Simulation summary

N12 run on LiBeN in P21/c, (001) surface, 4.7 Å film finished: ionization energy = 4.7 eV
r²SCAN+rVV10 run on H6 Rb3 Rh1(110) surface in Fm-3m, 6.1 Å film finished: electron affinity = 1.0 eV
LDA run on Ba2AuCu in Pmc21, neutral Cu vacancy, 32-atom cell, from the pure elements (remark: doubtful: it includes the strain energy of another functional's geometry) finished: formation energy = 0.3 eV
r2SCAN run on Al1 Lu1 O6 Y2 in R-3, neutral point defect H_i, 30-atom cell, from the pure elements finished: formation energy = 3.0 eV
HSE06 run on Sr1 Zn3(11-20) surface in R-3m, 8.6 Å film finished: computed band gap = 0.0 eV
r2SCAN run on Ag2 Al4 Ga1 in R-3m finished: density of states within about 0.4 eV of the Fermi level = 0.295 states/eV per atom
PBEsol run on Cl6 K2 Sb1 Tl1 in R3, neutral point defect V_K (site 2 of 2), 30-atom cell, from the pure elements finished: formation energy = 3.9 eV
MACE-MPA-0 (machine-learned potential) run on hafnium mononitride in P6_3/mmc, point defect C_N, 1 in 24 finished: substitution energy = 1.5 eV
WC run on YPtAg2 in I4/mmm, (100) surface, 8.0 Å film (remark: doubtful: it includes the strain energy of another functional's geometry) finished: surface energy = 1.6 J/m2
WC run on Co3 Mo1 Ru3 W1 in P-6m2, point defect Ni_Ru, 1 in 9 finished: density of states within about 0.4 eV of the Fermi level = 0.905 states/eV per atom
PBEsol run on Ti5Si3 in P63/mcm, Cu substituting for Si, 8.33% Cu finished: density of states within about 0.4 eV of the Fermi level = 0.746 states/eV per atom
r²SCAN+D3(BJ) run on C1 Nb1 Se2 Ta1 in P3m1, two-dimensional crystal, 1 layer finished: mean distance to the nearest neighbour = 2.387 Å, height between the outermost atoms = 5.871 Å, lattice constant a = 3.321 Å
rVV10 run on Mo4 S10 W1 in Cm, two-dimensional crystal, 1 layer (remark: doubtful) finished: hole mass (harmonic mean over directions) = 3.187 m_e
r2SCAN run on Cu5 Rh1 in Pm finished: volume = 12 Å³/atom
PBEsol run on Ag6 Au5 Zn1 in Immm finished: density of states within about 0.4 eV of the Fermi level = 0.272 states/eV per atom, shear modulus (Hill average) = 31.48 GPa, Young's modulus (Hill average) = 87.88 GPa, Poisson's ratio (Hill average) = 0.396, longitudinal speed of sound in a polycrystal = 3.587 km/s, transverse speed of sound in a polycrystal = 1.490 km/s
PET-OMat-S (machine-learned potential) run on N1 Sr3 Zn1 in R-3m, point defect Ni_Zn, 1 in 7 finished: substitution energy = 1.1 eV
r2SCAN run on Al1 Ga1 Se3, neutral point defect V_Se (next to 2 Al and 1 Ga) in a sheet, 60-atom cell, from the pure elements finished: formation energy = 2.6 eV
PBEsol run on Cu2 Hf1 Se2 Te1 in P-1, point defect P_Se (next to 3 Cu and 1 Hf), 1 in 8 finished: substitution energy = 1.3 eV
HSE06 run on Mn2 N1 P1 Y1 in Cmcm (remark: doubtful: it includes the strain energy of another functional's geometry) finished: formation energy = -0.8 eV/atom
r²SCAN+D3(BJ) run on F1 I2 La1 in P6_3/mmc, two-dimensional crystal, 4 layers finished: computed smallest direct gap = 3.057 eV
HSE06 run on Ag1 Au1 La2 Mg4(110) surface in Amm2, 8.0 Å film finished: density of states within about 0.2 eV of the Fermi level = 0.576 states/eV per atom
PBEsol run on Ir7 Zn1 in Fm-3m, neutral point defect C_i, 32-atom cell, Ir-rich (remark: doubtful) finished: formation energy = 1.4 eV
PBEsol run on Si2 Ta5 V1 in P-4m2 finished: transverse speed of sound in a polycrystal = 2.470 km/s, elastic Debye temperature = 328.9 K
rev-vdW-DF2 run on Mg1 N2 Zr1, (001) slab, about 11 Å thick ({11-20} on the underlying hexagonal axes), with Cd for the outermost Mg finished: electron affinity = 2.9 eV
r2SCAN run on C4 Hf1 Ta4 in I4/m finished: volume = 13 Å³/atom
rVV10 run on 1T-tantalum(IV) sulfide in P-3m1, point defect Cr_Ta, 1 in 9 finished: density of states within about 0.4 eV of the Fermi level = 0.451 states/eV per atom, spin polarisation near the Fermi level = -6.39 %, net spin moment of the cell = 2.239 μB, largest spin moment on one atom = 2.320 μB
r2SCAN run on H6 K1 Rh1 Sr1 in F-43m, point defect Ru_Rh, 1 in 8 finished: lattice constant a = 7.742 Å, mean distance from the doped site to its 6 nearest neighbours = 1.713 Å, change in volume per atom = 0.394 %
PBEsol run on Ti4GeN3 in P63/mmc, In substituting for Ge, 25% In finished: density of states within about 0.4 eV of the Fermi level = 0.419 states/eV per atom
r2SCAN run on L12 Ni3Ge(111) surface in Pm-3m, 4.1 Å film finished: density of states within about 0.2 eV of the Fermi level = 1.413 states/eV per atom
LDA run on I6 In1 Na2 Y1 in R3, neutral point defect V_Na (site 2 of 2), 30-atom cell, from the pure elements (remark: doubtful: it includes the strain energy of another functional's geometry) finished: formation energy = 2.9 eV
rVV10 run on Pd2S3 in Pmmn, sheet, 1 layer finished: formation energy = -0.3 eV/atom
r2SCAN run on S1 Te2 Zn3 in C222, point defect Ag_Zn (next to 4 Te), 1 in 12 finished: lattice constant a = 4.197 Å, lattice constant b = 6.996 Å, lattice constant c = 9.490 Å, mean distance from the doped site to its 4 nearest neighbours = 2.734 Å, change in volume per atom = 0.609 %